Computed values

According to vdW-DF-cx, bismuth(III) telluride (Bi$_2$Te$_3$) (P6$_3$/mmc) has a formation energy from the elements of -0.21 eV/atom. As measured, Bi2Te3 (R-3m) has a formation enthalpy of -77.4 kJ/mol (298 K).
According to r²SCAN, Sc$_3$Ti$_4$Ge$_2$N$_{10}$ (R-3m) has a total magnetic moment per atom of 0.00 μB per atom.
According to r²SCAN+rVV10, V$_6$GaAs (P4/mmm) has a largest atomic magnetic moment of 1.41 μB, a volume magnetization μ$_{0M}$ of 0.00 T and an absolute value of the spin polarization at E$_F$ of 0.00 %.
At the linear response in r²SCAN level, ScW$_2$N$_4$ (Pnnm) shows an electron-phonon interaction constant λ of 0.74.